First-principles data

With PW91, we obtain for high quartz (SiO2) an energy relative to the C2221 structure of 10.09 meV/atom.